crystal, system, functional, remark, CQ(⁶⁹Ga) [MHz], net unpaired spin inside the atomic Voronoi polyhedron [electrons]
hexagonal gallium nitride, "Mg_Ga–Be_Ga complex, charge -1, spin 1/2, about C1 symmetry, nucleus: Ga with 4 N at 1.94 to 1.96 Å, 3.43 Å from the atom with the most spin", r²SCAN on HSE06 geometries, -, -8.61, -0.003
beta-gallium(III) oxide, "Li_i–C_O complex, charge 0, spin 1/2, on the O site with 4 Ga at a mean 2.01 Å, about C1 symmetry, nucleus: Ga with 5 O at 1.95 to 2.17 Å and 1 C at 2.05 Å, 2.05 Å from the atom with the most spin", DD-PBE0 on HSE06 geometries, this charge is never the stable one, -36.3, 0.021